{"compound": "gaseous LaCl3(PMe3)", "system": "name: trichloro(trimethylphosphine)lanthanum", "method": "binary-encounter-Bethe (BEB) theory on G0W0 levels//ωB97X-D3(BJ)", "remark": "not checked against measurements", "peak total electron-impact ionization cross section [Å²]": 29.7, "electron energy at the peak of the ionization cross section [eV]": 66}
{"compound": "diamond-cubic Ge", "space_group": "Fd-3m", "system": "In on Ge's site next to a vacancy of Ge, at the measured lattice, charge 0, spin 1/2, about C2h symmetry, nucleus: Ge with 3 Ge at 2.45 to 2.49 Å and 1 In at 2.90 Å, 3.8 Å from the atom with the most spin, mean of 4 alike", "method": "DD-PBE0 on HSE06 geometries", "remark": "probably depends on the cell's size; sensitive to the k-mesh; rough, as it's sensitive to the k-mesh; the isotropic part lacks core polarization", "isotropic ⁷³Ge hyperfine coupling a [MHz]": -3.77, "axial ⁷³Ge hyperfine coupling b (A∥ = a + 2b) [MHz]": -0.85}
{"compound": "monoclinic HfO2", "space_group": "P21/c", "system": "Si on Hf's site next to Sn on Hf's site, charge +1, spin 1/2, about C1 symmetry, nucleus: O with 4 Hf at 2.14 to 2.31 Å, 2.48 Å from the atom with the most spin", "method": "r2SCAN on HSE06 geometries", "remark": "in a test radical the isotropic part was over 25% off the all-electron value", "isotropic ¹⁷O hyperfine coupling a [MHz]": -17.9, "axial ¹⁷O hyperfine coupling b (A∥ = a + 2b) [MHz]": -9.07}
{"compound": "amorphous indium gallium zinc oxide with an atomic ratio of In:Ga:Zn = 3:2:1", "system": "O atom (bonded to 3 In and 1 Ga; 2.80 Å from the defect) at an O vacancy with two H 2.1 and 4.1 Å away (charge +2; as one H on metal and a hydroxyl; the missing O was bonded to 1 In and 2 Ga; the metals nearest to the vacant site are Ga at 2.4 Å, In at 2.5 Å, Ga at 2.6 Å, In at 3.2 Å and In at 3.3 Å)", "method": "DFT (r2SCAN)", "remark": "not checked against measurements; a learned potential made the glass; without the cell's charged background, about 0.2 eV higher per unit of positive charge; with the core hole its sign may differ", "initial-state O 1s binding-energy shift (relative to its element's mean in the defect-free film) [eV]": 0.49, "initial-state O 1s binding-energy shift (relative to the same atom without the defect) [eV]": 0.35}
{"compound": "(0001) surface of β-Si3N4 bearing 6.0 NH2 and 6.0 NH per square nanometer", "system": "band of the rock of NH2 bonded to Si (the highest in wavenumber of 3 such; one mode per cell) at the reacting site before the step N-H* + N-Hf(NH2)3* → (N)2Hf(NH2)2* + NH3 (earlier: HfCl4 binds at N-H and loses Cl as HCl, then NH3 replaces the grafted group's Cl with NH2, releasing HCl (three times)), computational cell 1.5 nm² in area", "method": "rev-vdW-DF2", "remark": "not checked against measurements", "infrared intensity (per cell, field normal to the surface) [km/mol]": 6.0}
{"compound": "indium monoarsenide", "space_group": "#216", "system": "[110] compression with full transverse and shear relaxation", "method": "DFT (r2SCAN)", "remark": "not checked against measurements; in r2SCAN an instability sets in before the peak", "ideal compressive strength (first peak of the true stress) [GPa]": 17.2, "engineering compressive strain at the peak stress [%]": 18, "ratio of the ideal strength to the Young's modulus": 0.222}
{"compound": "amorphous Al2O3 on monolayer MoS2", "system": "S vacancy (charge -1; spin moment 1 μB; 1.6 Å into the monolayer MoS2 from the interface; nearest its centre are Mo at 2.3 Å, Mo at 2.5 Å and Mo at 2.5 Å) in a stack", "method": "PBEsol on HSE06+D3(BJ) geometries", "remark": "atoms' shifts narrowly missed their lab check; one small model of the interface", "initial-state Mo 3d binding-energy shift caused by the defect (one atom 2.3 Å from the defect's centre) [eV]": -0.56, "initial-state Mo 3d binding-energy shift caused by the defect (mean over 2 atoms 2.5 Å from the defect's centre) [eV]": -0.80, "initial-state S 2p binding-energy shift caused by the defect (mean over 2 atoms 3.0 Å from the defect's centre) [eV]": -0.41, "initial-state S 2p binding-energy shift caused by the defect (mean over 2 atoms 3.1 Å from the defect's centre) [eV]": -0.44, "initial-state S 2p binding-energy shift caused by the defect (one atom 3.2 Å from the defect's centre, the lower in value of 2 sorts there) [eV]": -0.66, "initial-state S 2p binding-energy shift caused by the defect (mean over 2 atoms 3.2 Å from the defect's centre, the higher in value of 2 sorts there) [eV]": -0.45}
{"compound": "amorphous SiO_x (x = 1.5) in a supercell of composition Si44O66", "system": "reaction Si-O + NH3 → Si-NH2 + H-O of one molecule with one Si-O bond, scission of a representative 1.61 Å bond, with 4 O around the attacked silicon and 2 Si subtending 165° at the leaving oxygen", "method": "PBE0-D3(BJ) on r2SCAN+rVV10 geometries", "remark": "the same calculation in r2SCAN+rVV10 missed its lab check on reaction energies; the glass is a bond-switching model; other bonds change too", "reaction energy (from the free gas and the empty glass, negative if favourable) [eV]": 1.29}
{"compound": "gaseous HfCl3(NHtBu)", "system": "name: (tert-butylamido)trichlorohafnium", "method": "binary-encounter-Bethe (BEB) theory on G0W0 levels//ωB97X-D3(BJ)", "remark": "not checked against measurements", "total electron-impact ionization cross section at 70 eV [Å²]": 28.0, "total electron-impact ionization cross section at 100 eV [Å²]": 27.0, "total electron-impact ionization cross section at 200 eV [Å²]": 21.2, "total electron-impact ionization cross section at 500 eV [Å²]": 12.3, "total electron-impact ionization cross section at 1000 eV [Å²]": 7.40}
{"compound": "rutile TiO2", "space_group": "P42/mnm", "system": "Ga on Ti's site next to a vacancy of O, charge 0, spin 1/2, about C1 symmetry", "method": "PBEsol on HSE06 geometries", "remark": "the defect's images may have set the spin's place", "net spin on all the Ga atoms [electrons]": 0.00, "net spin on all the O atoms [electrons]": 0.04, "net spin on all the Ti atoms [electrons]": 0.96}
{"compound": "columbium", "space_group": "#229", "system": "free-standing 0.46 nm diameter [100] nanowire, 3 atoms per unit cell", "method": "PBEsol on rescaled r2SCAN geometries", "remark": "this method missed its lab check on elements' work functions", "work function [eV]": 3.56}
{"compound": "gas-phase proton-transfer reaction GeCl2(OH)2 + H2O → GeCl(OH)3 + HCl", "method": "PBE0-D3(BJ)//ωB97X-D3(BJ)", "remark": "the same calculation in ωB97M-V missed its lab check on activation energies; part of the path wasn't followed, so the barrier may be higher", "activation enthalpy at 298 K (from separated reactants, singlet path) [kJ/mol]": 43.3}
{"compound": "α-cristobalite SiO2(101) with 4.9 OCH3 per nm²", "system": "recoil ejection of SiO(CH3) from the surface, 1.63 nm² cell, 0 K, one simulation of a 31.68 eV kick along the outward normal to the whole SiO(CH3) unit, which is anchored by 3 Si-O bonds and whose Si sits 3.33 Å below the top atom", "method": "r2SCAN molecular dynamics", "magnetic moment within the SiO(CH3)'s atomic spheres (at 49.55 fs) [μB]": 0.01, "magnetic moment within the SiO(CH3)'s atomic spheres (at 58.26 fs) [μB]": 0.00, "magnetic moment within the SiO(CH3)'s atomic spheres (at 67.58 fs) [μB]": 0.09, "magnetic moment within the SiO(CH3)'s atomic spheres (at 77.88 fs) [μB]": 0.13}
{"compound": "diffusion of the pair of substitutional Cl and a vacancy on Sc sites along the Σ5 (210)[001] symmetric tilt grain boundary in L12 Al3Sc", "method": "DFT (PBEsol)", "remark": "not checked against measurements; a path might leave an antisite behind; may depend on the cell's width; a lower path may exist", "migration barrier (along [1-20]) [eV]": 2.44, "migration barrier in the easiest direction minus the bulk's [eV]": -0.59, "migration barrier in the easiest direction minus the bulk's, plus the segregation energy [eV]": -2.16}
{"compound": "Al4Sb3As", "space_group": "#215", "system": "Ni_Al defect, ordered compound, μi set to the pure elements", "method": "r2SCAN+rVV10 with HSE06 band edges", "remark": "not checked against measurements", "formation energy with Fermi level in mid gap [eV]": 1.74, "most stable charge with Fermi level in mid gap [e]": -1}
{"compound": "PtAl2", "space_group": "Fm-3m", "system": "fluorite-type structure, under a constant hydrostatic tension of 2 GPa, in tension along [100], other stresses relaxed, stress and strain counted from the hydrostatic state", "method": "DFT (r2SCAN)", "remark": "past the first instability in r2SCAN", "strain enthalpy (at 10% tensile strain) [meV/atom]": 43.9, "strain enthalpy (at 12.5% tensile strain) [meV/atom]": 66.2, "strain enthalpy (at 15% tensile strain) [meV/atom]": 92.8, "strain enthalpy (at 17.5% tensile strain) [meV/atom]": 123.7, "strain enthalpy (at 20% tensile strain) [meV/atom]": 158.9, "strain enthalpy (at 22.5% tensile strain) [meV/atom]": 198.9}
{"compound": "amorphous indium gallium zinc oxide with an atomic ratio of In:Ga:Zn = 1:3:6", "system": "O atom (bonded to 2 Ga and 1 Zn; 3.23 Å from the defect) at an O vacancy (charge +2; the missing O was bonded to 2 Ga and 2 Zn; nearest metals Zn at 2.1 Å, Ga at 2.5 Å, Zn at 2.5 Å, Ga at 3.3 Å and Ga at 3.3 Å)", "method": "HSE06 on r2SCAN geometries", "remark": "such values missed their lab check; a learned potential made the glass; includes a lasting rearrangement of the glass", "quadrupole coupling C_Q of ¹⁷O [MHz]": 6.08}
{"compound": "periclase (magnesium monoxide)", "system": "Ti_Mg–N_O, charge +2, spin 1/2, about C2v symmetry, nucleus: Ti with 5 O at 1.98 to 2.01 Å and 1 N at 2.00 Å, part of the defect, 2.0 Å from the atom with the most spin", "method": "hybrid DFT (HSE06)", "remark": "transition-metal guests' couplings missed their lab check", "isotropic ⁴⁷Ti hyperfine coupling a [MHz]": 4.93, "axial ⁴⁷Ti hyperfine coupling b (A∥ = a + 2b) [MHz]": -0.19}
{"compound": "wurtzite GaN", "space_group": "P63mc", "system": "Ca on Ga's site next to a vacancy of Ga, net spin 1 μB at charge +1 and 0 μB at charge 0", "method": "DFT (r2SCAN)", "remark": "the same atoms are lower as another defect", "mass-weighted displacement ΔQ between the charge states (+1/0) [amu^½ Å]": 1.81, "largest displacement of an atom between the charge states (+1/0) [Å]": 0.13}
{"compound": "diamond cubic elemental silicon", "system": "Si_i–As_Si, net spin moment: 0 μB for charge +3, 1 μB for charge +2", "method": "DD-r2SCAN", "remark": "one charge is never the lowest (negative U); the pair isn't bound at some charges; the carrier changes its orbital on the way; such barriers missed their lab check, and real ones can be far lower", "Marcus capture barrier (electron capture at charge +3) [eV]": 0.36, "classical capture barrier from the configuration-coordinate curves (hole capture at charge +2) [eV]": 0.03, "Marcus capture barrier (hole capture at charge +2) [eV]": 0.02}
{"compound": "amorphous indium gallium zinc oxide with an atomic ratio of In:Ga:Zn = 1:1:2", "system": "Ga atom (bonded to 4 O at 1.80 to 1.91 Å), non-defective cell, melt-quench realization 7", "method": "HSE06 on r2SCAN geometries", "remark": "such values missed their lab check; a learned potential made the glass; the sign means little, as η is near 1", "quadrupole coupling C_Q of ⁷¹Ga [MHz]": -19.6}
{"compound": "bare Pnma-NiSi(010) (shortest cell edge along b)", "system": "surface Si atom (bonded to 4 Ni, and to C and Co of the adsorbate; 0.2 Å above the adsorbate-free surface's top heavy atom) beside intact adsorbed CoCp(CO)2, adsorbed at an areal density of 0.89/nm²", "method": "r2SCAN ΔSCF on r2SCAN+rVV10 geometries", "remark": "its lab check passed, but had no case like this; the thin slab distorts; the surface is metastable, as it has a lower form; partly dissociated, with a bond stretched by over 18%", "core-level Si 2p3/2 binding energy (from the Fermi level, calibrated to one measured line) [eV]": 99.44, "core-level Si 2p3/2 binding-energy shift (relative to the substrate's own line) [eV]": -0.13, "initial-state part of the Si 2p3/2 shift (relative to the substrate's own line) [eV]": -0.15, "final-state (screening) part of the Si 2p3/2 shift (relative to the substrate's own line) [eV]": 0.02}
{"compound": "Si0.5Ge0.5(100) surface with OH on the dimer Si and H on the dimer Ge, in a zigzag pattern along each row", "system": "band of the O-H stretch of weakly hydrogen-bonded OH bonded to Si (2 modes per cell) at the reacting site after the step O-H* + HfCl4 → O-HfCl3* + HCl, computational cell 1.2 nm² in area", "method": "DFT (PBEsol)", "remark": "not checked against measurements; one random arrangement of the alloy; the product may have lower forms; rough, from few k-points", "infrared intensity (per cell, summed over both in-plane directions) [km/mol]": 1300}
{"compound": "nickel disilicide", "space_group": "#225", "system": "free-standing 1.86 nm thick (111) film, 18-atomic-layer slab, both surfaces Si-terminated, unrelaxed spacing of 0.78 Å to the subsurface Ni layer, T = 300 K, transport along [1-21]", "method": "PBEsol on rescaled r2SCAN geometries", "remark": "not checked against measurements", "ratio to the bulk's conductivity (at the same constant relaxation time)": 0.585}
{"compound": "interstitial O in the HfO2/Si(001) interface region", "system": "0.6 Å into the Si from interface 1, the upper (001) face of Si against HfO2, bonded to 2 Si at charge 0, bonded to 1 Hf + 1 Si at charge -2", "method": "hybrid DFT (HSE06)", "remark": "one site in one model", "net spin moment (charge state 0) [μB]": 0.00, "length of the O atom's shortest bond, to Si (charge state 0) [Å]": 1.613, "intrinsic atomic orbital (IAO) charge of the O atom (charge state 0) [e]": -0.90}
{"compound": "CH3CHCHN(CH3)CH3 adsorbed on Al/Cu-terminated θ-CuAl2(101)", "method": "detailed balance with unit sticking on r2SCAN+rVV10//rev-vdW-DF2", "remark": "the same calculation in rev-vdW-DF2 missed its lab check on binding energies", "log10 of the desorption rate constant in s⁻¹ (200 °C)": 6.5, "log10 of the desorption rate constant in s⁻¹ (300 °C)": 8.4, "log10 of the desorption rate constant in s⁻¹ (400 °C)": 9.7}
{"compound": "MoSi2", "space_group": "I4/mmm", "system": "cleavage through a sheet of In on Si sites in the (001) plane, C11b structure, 2.44 In per nm² or 1 per 4 primitive cells of the plane, neutral cell, cut between atomic planes 1.33 Å apart, with Si outermost on both sides, with In on the relaxed surface after cleaving", "method": "DFT (r2SCAN)", "Bader charge of In [e]": 0.28, "shortest In-Mo distance [Å]": 3.224, "height of In above the outermost host atom [Å]": 1.03}
{"compound": "β-Ga2O3", "space_group": "C2/m", "system": "N on O's site next to interstitial Li, charge 0, on the O site with 4 Ga at 1.87 to 2.07 Å, atom: Li with 4 O at 1.77 to 2.13 Å and 2 Ga at 2.30 to 2.34 Å, part of the defect", "method": "HSE06 ΔSCF on r2SCAN geometries", "remark": "such values missed their lab check, which had only other elements", "core-level Li 1s binding-energy shift (relative to Li on Ga's site at charge -2) [eV]": 1.53}
{"compound": "WCl5 on a (2×1)-O overlayer at threefold hollows on W(110), θ_O = 1/2 ML", "system": "adsorbed as the whole molecule, 0.88 per square nanometre", "method": "r2SCAN+rVV10", "remark": "not checked against measurements; partly dissociated, with a bond stretched by over 18%; at best metastable, as a reacted form is lower in r2SCAN+rVV10", "adsorption energy (negative if bound) [eV]": -2.23}
{"compound": "near-interfacial V_Si center in a Si2N2O-on-Si(001) stack", "system": "depth 0.9 Å in Si (interface 1), 2 N + 2 Si coordination", "method": "hybrid DFT (HSE06)", "remark": "one site in one model; its rebonding leaves an atom further out short of a bond", "net spin moment (charge state -2) [μB]": 0.00, "shortest distance across the vacancy, N-Si (charge state -2) [Å]": 1.78}
{"compound": "first-formed intermediate in the aqueous reaction of H3PO4 with the AlP model cluster Al(OH)2(H2O)-PH2 that cleaves the aluminum–phosphorus bond", "system": "3 further explicit waters, etchant at 1 mol/L, a path on which the metal first binds the new group; at this point: with the bond whole and a new group other than water on the metal", "method": "ωB97M-V/SMD//B3LYP-D4", "Al-P Wiberg bond order (bond to the leaving group)": 0.82, "intrinsic atomic orbital charge on the central Al [e]": 1.30, "intrinsic atomic orbital charge on the leaving P [e]": -0.36}
{"compound": "alpha-Al2O3", "space_group": "R-3c", "system": "Hg on Al's site, charge 0, spin 1/2, about C1 symmetry, nucleus: Hg with 6 O at 2.05 to 2.31 Å, part of the defect, 2.2 Å from the atom with the most spin", "method": "PBEsol on HSE06 geometries", "remark": "the isotropic part lacks core polarization", "isotropic ¹⁹⁹Hg hyperfine coupling a [MHz]": -569, "axial ¹⁹⁹Hg hyperfine coupling b (A∥ = a + 2b) [MHz]": 136}